DFT results

We ran GGA-PBEsol on Ca3VO4 [Pm-3m] (remark: doubtful) and found that its hole effective mass m_h* harmonically averaged over directions is 3.333 m₀.
We ran PW91 on Na2HgO2 [I4/mmm] (+1.6% biaxial strain in the (001) plane) (remark: doubtful) and found that its hole effective mass m_h* harmonically averaged over directions is 1.962 m₀.
We ran GGA-PBEsol on KNaMgF4 [I4mm] (remark: doubtful) and found that its hole effective mass m_h* harmonically averaged over directions is 3.928 m₀.
When TiCoCl6 [R3] is calculated with rVV10 (remark: doubtful), the hole effective mass m_h* harmonically averaged over directions is 5.088 m₀.
We ran mBJ on HfGeO4 (hafnium germanate) [P21212] (remark: doubtful) and found that its hole effective mass m_h* harmonically averaged over directions is 1.984 m₀.
We ran r2SCAN+D3(BJ) on W2SSeTe2 [P3m1] and found that its hole effective mass m_h* harmonically averaged over directions is 0.803 m₀.
When Ga3AlAs3Sb [Cm] (+1.6% uniaxial strain along [001], other dimensions held) is calculated with r²SCAN, the hole effective mass m_h* harmonically averaged over directions is 0.121 m₀, the energy relative to the unstrained structure is 2.403 meV per atom and the uniaxial stress (tension positive) is 2.045 GPa.
We ran GGA-PBEsol on Sc3InB2N6 [C2] (remark: doubtful) and found that its hole effective mass m_h* harmonically averaged over directions is 1.626 m₀.
We ran GGA-PBEsol on Al6As2PSb3 [Cm] (+2.25% shear strain between [100] and [010]) and found that its hole effective mass m_h* harmonically averaged over directions is 0.204 m₀, its energy relative to the unstrained structure is 1.477 meV per atom and its τ is 0.823 GPa.
When Mo4SSe7 [Cm] (at 4 GPa) is calculated with GFN1-xTB (tight binding), the hole effective mass m_h* harmonically averaged over directions is 0.941 m₀.
We ran GGA-PBEsol on GeSiO4 [Fmmm] (remark: doubtful) and found that its hole effective mass m_h* harmonically averaged over directions is 1.717 m₀.
When Al5BN6 [R3] is calculated with r²SCAN, the hole effective mass m_h* harmonically averaged over directions is 0.706 m₀.
When Ba2Hf2N3Cl3 [P-4m2] is calculated with DFT-LDA (remark: doubtful: the gap is so narrow that the bands may be inverted), the hole effective mass m_h* harmonically averaged over directions is 0.590 m₀.
We ran WC on Cu3In2ScO6 [P-3m1] (remark: doubtful) and found that its hole effective mass m_h* harmonically averaged over directions is 4.237 m₀.
We ran r²SCAN on laffittite (AgHgAsS3) (-4.5% biaxial strain in the (001) plane, other dimensions held) and found that its hole effective mass m_h* harmonically averaged over directions is 0.809 m₀, its energy relative to the unstrained structure is 32.43 meV per atom and its ⟨σ_∥⟩ (tension positive) is -5.545 GPa.
As measured, unstrained SiC (4H, P63mc) has a hole mass of 1 m_e (density-of-states). When 4H-silicon carbide (+0.8% uniaxial strain along [1-100]) is calculated with DFT-LDA, the hole effective mass m_h* harmonically averaged over directions is 0.794 m₀.